First-principles data

With PBEsol, we obtain for VAgZn2 (P4/mmm, tetragonal) a bulk modulus of 136 GPa.